DFT results

VMn2Fe [F-43m, no. 216] / r2SCAN / electronic DOS at the Fermi energy 0.97 per eV per atom
ScW5Mo6 [Immm, no. 71] / r2SCAN / electronic DOS at the Fermi energy 0.53 per eV per atom
La6In5Al [Immm, no. 71] / r2SCAN / electronic DOS at the Fermi energy 0.39 per eV per atom
Zr4Pd7Ga6 [Im-3m, no. 229] / r2SCAN / electronic DOS at the Fermi energy 0.51 per eV per atom
Ca3AgGe3 [Cmcm] / r2SCAN / electronic DOS at the Fermi energy 0.15 per eV per atom
YPd2Ag [Fm-3m, no. 225] / r2SCAN / electronic DOS at the Fermi energy 0.51 per eV per atom
Ta2Rh3Pd3 [Pmmm] / r2SCAN / electronic DOS at the Fermi energy 0.46 per eV per atom
Ca2Pd3Sn [R-3m, no. 166] / r2SCAN / electronic DOS at the Fermi energy 0.26 per eV per atom
Cr3Te2S2 [C2/m] / r2SCAN / electronic DOS at the Fermi energy 0.31 per eV per atom
CeCdSn2 [P4/mmm, no. 123] / r2SCAN / electronic DOS at the Fermi energy 0.65 per eV per atom
MnCmOTe2 [C2/m] / r2SCAN / electronic DOS at the Fermi energy 0.22 per eV per atom
Au3GeP7 [P21/m] / r2SCAN / electronic DOS at the Fermi energy 0.074 per eV per atom
Ca2Au5Zn5 [Pmmm] / r2SCAN / electronic DOS at the Fermi energy 0.37 per eV per atom
LaZn2Sn2 [I4/mmm, no. 139] / r2SCAN / electronic DOS at the Fermi energy 0.24 per eV per atom
La4RhSb [C2/c, no. 15] / r2SCAN / electronic DOS at the Fermi energy 0.72 per eV per atom
Ge5As2Te8 [C2/m, no. 12] / r²SCAN+rVV10 / electronic DOS at the Fermi energy 0.26 per eV per atom